crystal; space group; case; functional; D(E) averaged from about 0.4 eV below to about 0.4 eV above EF [states/eV per atom]
Ti2SiAs3; P-4m2; neutral As-on-Si antisite, 48-atom cell; optB88-vdW; 0.346